formula  case  theory  remark  q(E_F = E_VBM), a-In2O3 [e]  q at E_F = E_CBM of amorphous In2O3 [e]
complex of one oxygen vacancy and 2 fluorine atoms near the a-HfO2/a-In2O3 interface  distance from interface 1 into the amorphous In2O3: 0.6 Å  DFT-HSE06  one site in one model; shallow levels aren't counted  2  0.00